{"compound": "FeSi-type OsSi", "space_group": "P213", "method": "GW (G0W0 from PBEsol)", "onset of strong absorption (10 per μm) [eV]": 1.368, "reflectance at 589 nm [%]": 44.71, "refractive index at 589 nm": 4.808, "extinction coefficient at 589 nm": 1.024, "refractive index at 193 nm": 3.443, "extinction coefficient at 193 nm": 2.041}
{"compound": "rhombohedral O11 Pb1 Ta2 V2", "space_group": "R-3m", "method": "r2SCAN", "onset of strong absorption (10 per μm) [eV]": 3.681, "reflectance at 589 nm [%]": 15.92, "refractive index at 589 nm": 2.328, "extinction coefficient at 589 nm": 0.000, "refractive index at 193 nm": 1.994, "extinction coefficient at 193 nm": 1.411}